Simulation summary

When rhombohedral Hf4VCN4 (R3m) is calculated with DFT-PBE (remark: doubtful: it includes the strain energy of another functional's geometry), the formation energy from the elements is -1.55 eV atom⁻¹.